Calculated properties

Crystal & System & Functional & Remark & Result \\
\hline
oxygen vacancy in low-density amorphous InGaZnO$_4$ (4.75 g/cm³) & 168-atom model no. 6, E$_F$ = E$_{CBM}$, chemical potential from ½O$_2$ & DD-PBE0 & a learned potential made the glass; not checked against measurements & formation plus migration energy for long-range diffusion, from the lowest-energy site, charge state +2 5.89 eV \\
H interstitial in 2:1:1 (In:Ga:Zn) amorphous In-Ga-Zn oxide & 171-atom model no. 7, E$_F$ = E$_{CBM}$, chemical potential from ½H$_2$ & HSE06 (relaxed in HSE06) & a learned potential made the glass; the activation energy is too high, to judge by measurements & formation plus migration energy for long-range diffusion, from the lowest-energy site, charge state +1 0.10 eV \\
O-site vacancy in 1:1 In:Zn amorphous oxide (cation atomic ratio) & 162-atom model no. 4, E$_F$ = E$_{CBM}$, chemical potential from ½O$_2$ & r²SCAN & a learned potential made the glass; not checked against measurements & formation plus migration energy for long-range diffusion, from the lowest-energy site, charge state +2 2.66 eV \\
H interstitial in 1:4:1 (In:Ga:Zn) amorphous In-Ga-Zn oxide & 174-atom model no. 6, E$_F$ = E$_{CBM}$, chemical potential from ½H$_2$ & DD-PBE0 & a learned potential made the glass; the activation energy is too high, to judge by measurements & formation plus migration energy for long-range diffusion, from the lowest-energy site, charge state +1 1.32 eV \\